At the LAK on r²SCAN geometries level, an O atom (bonded to 1 In, 1 Ga and 2 Zn; 3.53 Å from the defect) at interstitial H (charge +1; as a hydroxyl; nearest metals Ga at 2.4 Å, Zn at 2.5 Å, Zn at 2.8 Å, Zn at 2.9 Å and Zn at 2.9 Å) in amorphous In-Ga-Zn-O (In:Ga:Zn = 1:3:2) (remark: such values missed their lab check; a learned potential made the glass) shows an oxygen-17 quadrupolar coupling C_Q of 1.99 MHz.
According to TASK, CrB-type HfAl in Cmcm (remark: not checked against measurements) has an areal ballistic conductance for transport normal to the (001) plane of 0.432 ×10¹⁵ S/m², an areal ballistic conductance for transport normal to the (100) plane of 0.828 ×10¹⁵ S/m², an areal ballistic conductance for transport normal to the (010) plane of 0.407 ×10¹⁵ S/m², an areal ballistic conductance for transport normal to the (110) plane of 0.810 ×10¹⁵ S/m², an areal ballistic conductance for transport normal to the (101) plane of 0.742 ×10¹⁵ S/m² and an areal ballistic conductance for transport normal to the (011) plane of 0.428 ×10¹⁵ S/m².
At the DFT (r2SCAN) level, a freestanding 1.09-nm-thick (110)-oriented thin film of cubic Ir in Fm-3m (8 atomic layers) (remark: a lower magnetic state may have been missed; magnetic here, unlike the bulk, perhaps spuriously; functionals differ widely on its moments) shows a largest atomic moment, m<sub>max</sub> of 0.31 μB, a minimum atomic magnetic moment m<sub>min</sub> (negative when opposite to the largest moment) of 0.00 μB and a net total of the atom-resolved magnetic moments (8-atom cell) of 0.98 μB.
According to DFT (PBEsol), the band of the bend of CH bonded to two C and Hf (the 5th highest in wavenumber of 5 such; 5 modes per cell) at the reacting site after the step N-H* + Hf(MeCp)2Me(OMe) → N-Hf(MeCp)2(OMe)* + CH4 on β-Si<sub>3</sub>N<sub>4</sub>(0001) with 6.0 NH<sub>2</sub>/nm² and 6.0 NH/nm² (1.5 nm² cell) (remark: not checked against measurements; the product may have lower forms) has an out-of-plane IR intensity per cell of 22 km/mol.